First-principles data

When Y7OsBr12 [R-3, #148] is calculated with r2SCAN+rVV10, the free-carrier plasma frequency is 0.72 eV, the √⟨v_F²⟩ is 1.93 ×10⁵ m/s, the ρ_0λ product is 186 ×10⁻¹⁶ Ω m², the lowest Drude plasma frequency is 0.58 eV, the Drude plasma energy (maximum over directions) is 0.78 eV and the ρ_0λ along the best axis is 160 ×10⁻¹⁶ Ω m².
We ran DFT (r2SCAN) on YHfCu4 [P4/mmm, #123] and found that its free-carrier plasma frequency is 3.69 eV, its √⟨v_F²⟩ is 4.97 ×10⁵ m/s, its ρ_0λ product is 19.4 ×10⁻¹⁶ Ω m², its lowest Drude plasma frequency is 2.19 eV, its Drude plasma energy (maximum over directions) is 4.25 eV and its ρ_0λ along the best axis is 14.5 ×10⁻¹⁶ Ω m².
When EuCu2Sn2 [C2/m, #12] is calculated with DFT (r2SCAN), the free-carrier plasma frequency is 4.19 eV, the √⟨v_F²⟩ is 5.08 ×10⁵ m/s, the ρ_0λ product is 15.1 ×10⁻¹⁶ Ω m², the lowest Drude plasma frequency is 3.60 eV, the Drude plasma energy (maximum over directions) is 4.59 eV and the ρ_0λ along the best axis is 13.1 ×10⁻¹⁶ Ω m².
We ran DFT (r2SCAN) on Zr2Pd3Au3 [R32, #155] and found that its free-carrier plasma frequency is 4.01 eV, its √⟨v_F²⟩ is 5.46 ×10⁵ m/s, its ρ_0λ product is 18.1 ×10⁻¹⁶ Ω m², its lowest Drude plasma frequency is 4.00 eV, its Drude plasma energy (maximum over directions) is 4.04 eV and its ρ_0λ along the best axis is 17.9 ×10⁻¹⁶ Ω m².
We ran DFT (r2SCAN) on Ir3Cu2 [R-3m] and found that its free-carrier plasma frequency is 6.11 eV, its √⟨v_F²⟩ is 4.98 ×10⁵ m/s, its ρ_0λ product is 7.32 ×10⁻¹⁶ Ω m², its lowest Drude plasma frequency is 4.73 eV, its Drude plasma energy (maximum over directions) is 6.69 eV and its ρ_0λ along the best axis is 6.26 ×10⁻¹⁶ Ω m².
When Mn3Pd12Sb [P4/mmm, #123] is calculated with DFT (r2SCAN), the free-carrier plasma frequency is 3.44 eV, the √⟨v_F²⟩ is 3.36 ×10⁵ m/s, the ρ_0λ product is 17.1 ×10⁻¹⁶ Ω m², the lowest Drude plasma frequency is 2.84 eV, the Drude plasma energy (maximum over directions) is 3.70 eV and the ρ_0λ along the best axis is 14.9 ×10⁻¹⁶ Ω m².
When Ba2InGaN [P2_1/m, #11] is calculated with r2SCAN+rVV10, the free-carrier plasma frequency is 3.12 eV, the √⟨v_F²⟩ is 5.39 ×10⁵ m/s, the ρ_0λ product is 30.0 ×10⁻¹⁶ Ω m², the lowest Drude plasma frequency is 0.85 eV, the Drude plasma energy (maximum over directions) is 4.99 eV and the ρ_0λ along the best axis is 12.7 ×10⁻¹⁶ Ω m².
We ran r2SCAN+rVV10 on Sn2SbTe [R-3m, #166] and found that its free-carrier plasma frequency is 6.71 eV, its √⟨v_F²⟩ is 9.17 ×10⁵ m/s, its ρ_0λ product is 10.9 ×10⁻¹⁶ Ω m², its lowest Drude plasma frequency is 6.31 eV, its Drude plasma energy (maximum over directions) is 6.90 eV and its ρ_0λ along the best axis is 10.4 ×10⁻¹⁶ Ω m².